DFT results

Compound	Symmetry	System	Theory	Remark	Result
NbV	Pm-3m, No. 221	-	MACE-MPA-0 (machine-learned potential)	without LO-TO splitting	highest zone-center phonon frequency 205 cm-1
Pb8Sb4OH2	I4/mmm, No. 139	-	MACE-MPA-0 (machine-learned potential)	-	formation energy -0.03 eV/atom
ordered Mo0.5W0.5N	P-3m1, No. 164	uniaxial ε_[0001] = -3.6%, ε_⊥ = 0	LDA	-	computed band gap 0.00 eV
K2LaAlTe4	C2/m, No. 12	-	PBEsol	-	transverse speed of sound in a polycrystal 1.846 km/s; elastic Debye temperature 188.9 K
PbGe15	P3m1, No. 156	-	PET-OMat-S (machine-learned potential)	-	bulk modulus 51 GPa
NaLaSn2O6	I-42m, No. 121	-	WC	doubtful	hole mass (harmonic mean over directions) 1.398 m_e
Pb3ICl5	-	isolated sheet	PBEsol	-	lattice constant a 7.502 Å; mean distance to the nearest neighbour 2.923 Å; height between the outermost atoms 3.445 Å
YSc3GaN5	Cm, No. 8	-	PET-OMat-S (machine-learned potential)	without LO-TO splitting	highest zone-center phonon frequency 605 cm-1
Cd3CoS4	Amm2, No. 38	-	PBE	-	volume 24.0 Å³/atom
Li4CuCoO4	P2/m, No. 10	(001)-plane biaxial strain: +0.5%	RPBE	-	computed band gap 0.00 eV
ordered Sc0.125Al0.875N	Cm, No. 8	+1.5% shear deformation between [100] and [001]	LDA	-	computed smallest direct gap 4.051 eV
Si2GeN4	P21/m, No. 11	+2.4% biaxial strain in (100), no Poisson relaxation	HSE06@PBE	-	computed smallest direct gap 4.814 eV